First-principles data

Formula; Symmetry; Method; Result; lab value
Cs2TlBiBr6; No. 225; r2SCAN+D3(BJ); reciprocal of the direction-averaged inverse hole effective mass 0.199 m_0; -
ZrTi2VS8; P2/m; SevenNet-0 (machine-learned potential); mean atomic volume 20 A^3/atom; -
ZrS2; No. 225; r²SCAN; formation energy -1.5 eV atom⁻¹; ZrS2 (P-3m1): formation enthalpy = -135.3 kcal/mol, or -1.956 eV/atom (298 K)
PdCo2Ni; No. 123; GGA-PBEsol; "c-axis unscreened plasma energy 6.252 eV; direction-averaged resistivity scaling figure of merit (ρ0λ) 5.864 10⁻¹⁶ Ω m²; resistivity–mean free path product in the basal plane 5.662 10⁻¹⁶ Ω m²; c-axis resistivity scaling figure of merit (ρ0λ) 6.314 10⁻¹⁶ Ω m²"; -